First-principles data

Crystal; System; Method; Remark; Result
(2×2)-O_hcp/Ru(0001) at θ_O = 0.25; Si atom (bonded to 2 H and 2 N) of intact adsorbed SiH2(NHtBu)2, adsorption density 0.57 nm⁻²; RPBE ΔSCF on r2SCAN+rVV10 geometries; "its lab check passed, but had no case like this; at best metastable, as a reacted form is lower"; core-level Si 2p3/2 binding energy (from the Fermi level, calibrated to one measured line) 100.75 eV
bare Si(100) p(2×2) surface with tilted dimers; "surface Si atom (bonded to 3 Si, and to Si of the adsorbate; 0.4 Å below the adsorbate-free surface's top heavy atom) beside intact adsorbed SiH2(NEt2)2, adsorption density 0.42 nm⁻²"; HSE06 ΔSCF on r2SCAN+rVV10 geometries; "its lab check passed, but had no case like this; partly dissociated, with a bond stretched by over 18%; at best metastable, as a reacted form is lower"; "core-level Si 2p3/2 binding energy (from the vacuum level of the adsorbate-free surface, calibrated to one measured line) 104.30 eV; core-level Si 2p3/2 binding-energy shift (relative to the substrate's own line) 0.01 eV"
clean β-Si3N4(0001) surface; "surface Si atom (bonded to 3 N, and to O of the adsorbate; 0.3 Å below the adsorbate-free surface's top heavy atom; Si-N 1.69 to 1.78 Å, Si-adsorbate O 1.68 Å) beside intact adsorbed Mo(CO)6, adsorption density 0.67 nm⁻²"; r2SCAN ΔSCF on r2SCAN+rVV10 geometries; "its lab check passed, but had no case like this; the surface is metastable, as it has a lower form; at best metastable, as a reacted form is lower"; "core-level Si 2p3/2 binding energy (from the vacuum level of the adsorbate-free surface, calibrated to one measured line) 107.92 eV; core-level Si 2p3/2 binding-energy shift (relative to the substrate's own line) 1.11 eV; initial-state part of the Si 2p3/2 shift (relative to the substrate's own line) 1.12 eV; final-state (screening) part of the Si 2p3/2 shift (relative to the substrate's own line) -0.01 eV"
bare Pnma-NiSi(010) (shortest cell edge along b); "surface Si atom (bonded to 4 Ni and Si, and to O of the adsorbate; level with the adsorbate-free surface's top heavy atom) beside intact adsorbed SiMe3(OH), adsorption density 0.89 nm⁻²"; RPBE ΔSCF on r2SCAN+rVV10 geometries; "its lab check passed, but had no case like this; the thin slab distorts; the surface is metastable, as it has a lower form"; "core-level Si 2p3/2 binding energy (from the Fermi level, calibrated to one measured line) 100.12 eV; core-level Si 2p3/2 binding-energy shift (relative to the substrate's own line) 0.45 eV"
bare GaN(10-10) surface; Si atom (bonded to 4 F, and to N of the surface) of intact adsorbed SiF4, adsorption density 1.01 nm⁻²; HSE06 ΔSCF on r2SCAN+rVV10 geometries; "its lab check passed, but had no case like this; partly dissociated, with a bond stretched by over 18%"; core-level Si 2p3/2 binding energy (from the vacuum level of the adsorbate-free surface, calibrated to one measured line) 108.67 eV
bare W(110); "Si atom (bonded to 3 Cl and Si; one of 2 alike) of intact adsorbed Si2Cl6, coverage 0.88 per nm²"; RPBE ΔSCF on r2SCAN+rVV10 geometries; "its lab check passed, but had no case like this; at best metastable, as a reacted form is lower"; core-level Si 2p3/2 binding energy (from the Fermi level, calibrated to one measured line) 102.41 eV
Si0.5Ge0.5(100)(2×1) surface with one chlorine atom bonded to each end of every dimer; "surface Si atom (bonded to Cl, 2 Si and Ge; 3.4 Å below the adsorbate-free surface's top heavy atom) beside intact adsorbed RuO4, adsorption density 0.82 nm⁻²"; PBEsol ΔSCF on r2SCAN+rVV10 geometries; "its lab check passed, but had no case like this; one random arrangement of the alloy; at best metastable, as a reacted form is lower; a bond of the surface opens"; "core-level Si 2p3/2 binding energy (from the vacuum level of the adsorbate-free surface, calibrated to one measured line) 106.05 eV; core-level Si 2p3/2 binding-energy shift (relative to the substrate's own line) 0.69 eV"
zinc-blende ZnS(110) with a monolayer of H2S (one per top-layer Zn) that is one-third dissociated to SH and H; "Si atom (in Cl5Si2; bonded to 2 Cl and Si, and to S of the surface) of the adsorbed product of the step S-H* + Si2Cl6 → S-Si(SiCl3)Cl2* + HCl (SiCl3 = trichlorosilyl), adsorption density 0.82 nm⁻²"; HSE06 ΔSCF on r2SCAN+rVV10 geometries; "its lab check passed, but had no case like this; the surface is metastable, as it has a lower form; the product may have lower forms"; core-level Si 2p3/2 binding energy (from the vacuum level of the adsorbate-free surface, calibrated to one measured line) 107.09 eV
distorted cubic TaN(100) without adsorbates; Si atom (bonded to 3 H and N, and to N of the surface) of intact adsorbed SiH3(NiPr2), adsorption density 0.65 nm⁻²; PBEsol ΔSCF on r2SCAN+rVV10 geometries; "its lab check passed, but had no case like this; the thin slab distorts; the surface is metastable, as it has a lower form; the slab is probably too thin, so it may be 0.4 eV off; at best metastable, as a reacted form is lower"; core-level Si 2p3/2 binding energy (from the Fermi level, calibrated to one measured line) 101.60 eV
fluorinated wurtzite ZnO(0001), with 5.6 bridging F per nm²; "Si atom (in C3H9Si; bonded to 3 C, and to F of the surface) of reacted SiMe3Cl (split into C3H9FSi (with F from the slab, with no bond to the surface) and Cl (on Zn)), adsorption density 0.92 nm⁻²"; r2SCAN ΔSCF on r2SCAN+rVV10 geometries; "its lab check passed, but had no case like this; the slab has an unscreened polarization field; the slab's own field lowers the top's lines by roughly 0.2 eV against the substrate's; other products may be lower"; core-level Si 2p3/2 binding energy (from the vacuum level of the adsorbate-free surface, calibrated to one measured line) 107.08 eV
amorphous SiO2 with 4.1 OH per nm²; "Si atom (in C2H8NSi; bonded to 2 H and N, and to O of the surface) of the adsorbed product of the step O-SiH2(NEt2)* → O-SiH2(NHEt)* + CH2=CH2 (earlier: SiH2(NEt2)2 binds at O-H and loses NEt2 as HNEt2), coverage 0.69 per nm²"; PBEsol ΔSCF on r2SCAN+rVV10 geometries; "its lab check passed, but had no case like this; one small patch, and a learned potential made the glass; the surface is metastable, as it has a lower form; the product may have lower forms"; "core-level Si 2p3/2 binding energy (from the vacuum level of the adsorbate-free surface, calibrated to one measured line) 107.42 eV; core-level Si 2p3/2 binding-energy shift (relative to the substrate's own line) -1.17 eV"
bare CoSi2(111), ending in a Si-Co-Si trilayer; "surface Si atom (bonded to 3 Co, and to N of the adsorbate; 0.1 Å above the adsorbate-free surface's top heavy atom) beside intact adsorbed SiH3(NMe2), coverage 0.91 per nm²"; r2SCAN ΔSCF on r2SCAN+rVV10 geometries; "its lab check passed, but had no case like this; at best metastable, as a reacted form is lower"; "core-level Si 2p3/2 binding energy (from the Fermi level, calibrated to one measured line) 99.39 eV; core-level Si 2p3/2 binding-energy shift (relative to the substrate's own line) 0.00 eV; initial-state part of the Si 2p3/2 shift (relative to the substrate's own line) 0.11 eV; final-state (screening) part of the Si 2p3/2 shift (relative to the substrate's own line) -0.11 eV"
F/a-HfO2 at 6.7 F atoms nm⁻²; Si atom (bonded to 4 Cl) of intact adsorbed SiCl4, adsorption density 0.84 nm⁻²; HSE06 ΔSCF on r2SCAN+rVV10 geometries; "its lab check passed, but had no case like this; one small patch, and a learned potential made the glass; the surface is metastable, as it has a lower form; at best metastable, as a reacted form is lower"; core-level Si 2p3/2 binding energy (from the vacuum level of the adsorbate-free surface, calibrated to one measured line) 110.17 eV
pristine copper (100) substrate; "Si atom (in C6H16NSi; bonded to 2 H and N, and to 4 Cu of the surface) of reacted SiH3(NiPr2) (split into C6H16NSi (on Cu) and H (on Cu)), adsorption density 0.99 nm⁻²"; RPBE ΔSCF on r2SCAN+rVV10 geometries; "its lab check passed, but had no case like this; other products may be lower"; core-level Si 2p3/2 binding energy (from the Fermi level, calibrated to one measured line) 100.17 eV
bare Ge(100) p(2×2) surface with tilted dimers; "Si atom (in Cl2Si; bonded to 2 Cl, and to 2 Ge of the surface) of the adsorbed product of the step SiCl3* → SiCl2* + Cl* (earlier: Si2Cl6 dissociates at its bond to SiCl3; SiCl3 = trichlorosilyl), adsorption density 0.78 nm⁻²"; r2SCAN ΔSCF on r2SCAN+rVV10 geometries; "its lab check passed, but had no case like this; the product may have lower forms"; core-level Si 2p3/2 binding energy (from the vacuum level of the adsorbate-free surface, calibrated to one measured line) 105.91 eV
clean 4H-SiC(11-20) surface; "surface Si atom (bonded to 3 C, and to N of the adsorbate; 0.1 Å below the adsorbate-free surface's top heavy atom) beside intact adsorbed aniline, adsorption density 0.93 nm⁻²"; HSE06 ΔSCF on r2SCAN+rVV10 geometries; -; "core-level Si 2p3/2 binding energy (from the vacuum level of the adsorbate-free surface, calibrated to one measured line) 105.58 eV; core-level Si 2p3/2 binding-energy shift (relative to the substrate's own line) 0.01 eV"
GaAs(110) with one OH on each surface Ga atom and one H on each surface As atom; "Si atom (in Cl5Si2; bonded to 2 Cl and Si, and to O of the surface) of the adsorbed product of the step O-H* + Si2Cl6 → O-Si(SiCl3)Cl2* + HCl (SiCl3 = trichlorosilyl), adsorption density 0.74 nm⁻²"; r2SCAN ΔSCF on r2SCAN+rVV10 geometries; "its lab check passed, but had no case like this; the surface is metastable, as it has a lower form; the product may have lower forms"; core-level Si 2p3/2 binding energy (from the vacuum level of the adsorbate-free surface, calibrated to one measured line) 107.28 eV
bare TiN(100) surface; "Si atom (in C4H12NSi; bonded to 2 H and N, and to N of the surface) of the adsorbed product of the step SiH2(NEt2)2 → SiH2(NEt2)* + NEt2*, adsorption density 0.86 nm⁻²"; r2SCAN ΔSCF on r2SCAN+rVV10 geometries; "its lab check passed, but had no case like this; the program warned about the relaxation's electronic state; the product may have lower forms; the hole is probably overscreened in this small cell"; core-level Si 2p3/2 binding energy (from the Fermi level, calibrated to one measured line) 102.05 eV
bare C54-TiSi2(001); "Si atom (in C2H6ClSi; bonded to 2 C and Cl, and to Si of the surface) of reacted SiMe2Cl2 (split into C2H6ClSi (on Si and Ti) and Cl (on Ti)), coverage 0.64 per nm²"; PBEsol ΔSCF on r2SCAN+rVV10 geometries; "its lab check passed, but had no case like this; the thin slab distorts; the surface is metastable, as it has a lower form; other products may be lower"; "core-level Si 2p3/2 binding energy (from the Fermi level, calibrated to one measured line) 100.87 eV; core-level Si 2p3/2 binding-energy shift (relative to the substrate's own line) 1.72 eV"
anatase TiO2(001) hydroxylated to 4.7 terminal OH groups/nm²; "Si atom (in C4H13N2Si; bonded to H and 2 N, and to O of the surface) of the adsorbed product of the step O-H* + SiH(NMe2)3 → O-SiH(NMe2)2* + HNMe2, adsorption density 0.78 nm⁻²"; r2SCAN ΔSCF on r2SCAN+rVV10 geometries; "its lab check passed, but had no case like this; the real surface's full reconstruction is left out; the product may have lower forms"; core-level Si 2p3/2 binding energy (from the vacuum level of the adsorbate-free surface, calibrated to one measured line) 106.83 eV
bare AlN(10-10) surface; "Si atom (in H4Si2; bonded to 2 H and Si, and to N of the surface; one of 2 alike) of reacted Si2H6 (split into H4Si2 (on N) and 2 × H (on Al)), adsorption density 1.08 nm⁻²"; HSE06 ΔSCF on r2SCAN+rVV10 geometries; "its lab check passed, but had no case like this; other products may be lower"; core-level Si 2p3/2 binding energy (from the vacuum level of the adsorbate-free surface, calibrated to one measured line) 106.24 eV
Mo(110) with half a monolayer of O adsorbed at three-fold hollows in a (2×1) pattern; "Si atom (in C8H21N2Si; bonded to H and 2 N, and to O of the surface) of reacted SiH2(NEt2)2 (split into C8H21N2Si (on O) and H (on Mo)), adsorption density 0.55 nm⁻²"; r2SCAN ΔSCF on r2SCAN+rVV10 geometries; "its lab check passed, but had no case like this; other products may be lower"; core-level Si 2p3/2 binding energy (from the Fermi level, calibrated to one measured line) 101.24 eV
hydroxylated m-ZrO2(-111) at a bridging OH coverage of 4.5 nm⁻²; Si atom (bonded to O and 3 C) of intact adsorbed SiMe3(OMe), adsorption density 0.75 nm⁻²; r2SCAN ΔSCF on r2SCAN+rVV10 geometries; "its lab check passed, but had no case like this; a bond of the surface opens"; core-level Si 2p3/2 binding energy (from the vacuum level of the adsorbate-free surface, calibrated to one measured line) 106.16 eV
pristine cobalt (0001) substrate; "Si atom (in SiH; bonded to H, and to 3 Co of the surface) of the adsorbed product of the step SiH2* → SiH* + H* (earlier: SiH4 dissociates at its bond to H, then the fragment gives H to the face), adsorption density 1.19 nm⁻²"; r2SCAN ΔSCF on r2SCAN+rVV10 geometries; "its lab check passed, but had no case like this; the product may have lower forms"; core-level Si 2p3/2 binding energy (from the Fermi level, calibrated to one measured line) 99.05 eV